We ran PBEsol on fcc Rh Σ7 (321)[-111] symmetrical tilt boundary containing Ta (0.81 nm² per solute atom) (remark: the same calculation in r2SCAN missed its lab check) and found that its E$_{seg}$ at the most favorable segregation site, relative to a substitutional site in bulk Rh (negative if bound) is -0.12 eV.